PBEsol predicts that a (010) film of TiPtSi2 (about 11 Å thick (on the ordered crystal's own axes)) has a lattice constant a of 4.021 Å, a lattice constant b of 5.068 Å, a mean distance to the nearest neighbour of 2.496 Å and a height between the outermost atoms of 9.741 Å.
PBEsol gives BaMg2Pb2 (100) (P4/nmm, No. 129) (4.9 Å film) a work function of 3.33 eV.
PET-OMat-S (machine-learned potential) predicts that Na2LiS3 (Amm2, No. 38) has a volume of 21.1 Å³/atom.
LDA predicts that a sheet of PbSiAs2 (R3m, No. 160) (1 layer) has a computed smallest direct gap of 0.208 eV.
HSE06 predicts that a Cu atom occupying a Zn lattice site in Mg2ZnO3 (P-3m1, No. 164) (1 in 9) (remark: doubtful) has a computed widest gap near the Fermi level of 2.281 eV.
PBE predicts that Sb3As5 (R3m) has a computed band gap of 0.00 eV.
PBE gives a neutral vacancy on the C sublattice in ordered Hf0.5Zr0.5C (R-3m, No. 166) (28-atom cell, from the pure elements) a formation energy of 1.22 eV.
PET-MAD-S 1.6 (machine-learned potential) predicts that Hf2Ge3SiN8 (Pm, No. 6) has a formation energy of -0.78 eV/atom.
PBE gives Cr4Fe3RuN2 (I4/mmm, No. 139) (remark: doubtful) a net magnetic moment of 0.23 μB/atom.
r2SCAN gives bcc Fe (Im-3m) a density of states within about 0.2 eV of the Fermi level of 0.726 states/eV per atom, a mean Fermi velocity of 4.424 10⁵ m/s, a spin polarisation near the Fermi level of -66.65 % and a largest spin moment on one atom of 2.646 μB. Experiment gives it an ordered moment of 2.2 μB (for Fe, polarized neutron diffraction).
LDA gives a neutral vacancy on the P sublattice (site 2 of 5) in Ga6P5As (P3m1, No. 156) (36-atom cell, from the pure elements) (remark: doubtful: it includes the strain energy of another functional's geometry) a formation energy of 3.64 eV.
revPBE+D3(BJ) predicts that a sheet of ordered GaSe0.5S0.5 (P63mc, No. 186) (4 layers) (remark: doubtful) has an electron affinity of 4.64 eV.
PBEsol predicts that PtNiCuAl2 (P3m1, No. 156) has a volume of 14.3 Å³/atom.
PET-OMat-S (machine-learned potential) gives Fe3Ni5 (Amm2, No. 38) a volume of 10.5 Å³/atom.
PBEsol+D3 gives B4 magnesium selenide a computed band gap of 2.53 eV. Experiment gives MgSe (zinc blende, F-43m) a band gap of 4.05 eV (300 K).
PBEsol gives the (0001) surface of Mo3TlTe3 (P63/m) (6.8 Å film) a mean distance to the nearest neighbour of 2.761 Å, a distance between the film's outermost nuclei of 4.735 Å and a shortest distance between two atoms of 2.443 Å.
PBE+D3(BJ) gives a sheet of 1T-tin(IV) selenide (2 layers) a mean distance to the nearest neighbour of 2.730 Å, a height between the outermost atoms of 9.195 Å and a mean spacing of the layers of 6.001 Å.
SCAN predicts that aragonite-type lead carbonate (001) (17.1 Å film) has an ionization energy of 6.30 eV.
PW91 gives Co2CSe (100) (Pmn21, No. 31) (8.3 Å film) (remark: doubtful: it includes the strain energy of another functional's geometry) a surface energy of 0.42 J/m2.
r²SCAN+SOC predicts that a neutral vacancy on the Cu sublattice (16-fold site) in LuCu5 (F-43m, No. 216) (24-atom cell, Cu-rich) (remark: doubtful: it includes the strain energy of another functional's geometry) has a formation energy of 1.20 eV.
RPBE predicts that Fe2CoCu (Pmmm, No. 47) has a net magnetic moment of 1.52 μB/atom.
PBE gives SrIn2P2 (11-20) (P63/mmc, No. 194) (8.3 Å film) a mean distance to the nearest neighbour of 2.628 Å, a distance between the film's outermost nuclei of 6.319 Å and a shortest distance between two atoms of 2.484 Å.
PBE gives Cd2SeS (P-4m2) a hole mass (harmonic mean over directions) of 0.221 m_e, a shear modulus (Hill average) of 16.36 GPa, a Young's modulus (Hill average) of 44.23 GPa, a Poisson's ratio (Hill average) of 0.352, a longitudinal speed of sound in a polycrystal of 3.767 km/s and a transverse speed of sound in a polycrystal of 1.802 km/s.
r2SCAN predicts that C14 Laves phase BaMg2 (10-10) (16.8 Å film) (remark: doubtful: it includes the strain energy of another functional's geometry) has a surface energy of 0.48 J/m2.
PBEsol predicts that zincblende Sn0.5Ge0.5 (110) (6.5 Å film, hydrogen-capped) has an electron affinity of 3.68 eV.
PBEsol predicts that W2Co2BAs (Pmn21) has a density of states within about 0.4 eV of the Fermi level of 0.666 states/eV per atom.
HSE06 gives ordered ZnS0.75Se0.25 (11-20) (P3m1, No. 156) (7.7 Å film) an ionization energy of 6.71 eV.
PBEsol gives 3C-silicon carbide (110) (6.2 Å film, hydrogen-capped) a surface energy relative to the bulk and H2 molecules of -0.043 J/m².
PET-OMat-S (machine-learned potential) predicts that a Bi atom occupying a Te lattice site (next to 1 Cd and 3 Hg) in CdHg2Te3 (P3m1, No. 156) (1 in 12) has a substitution energy of 1.13 eV.
HSE06@PBE predicts that a sheet of Bi3SbTe6 (Cm, No. 8) (2 layers) has an electron affinity of 4.24 eV.
PET-MAD-S 1.6 (machine-learned potential) gives As substituting for Si in Ge5Si (I-4m2) (1 in 5) a substitution energy of 0.39 eV.
PBEsol gives a sheet of In3AlGa2Se6 (remark: doubtful) an ionization energy of 6.08 eV.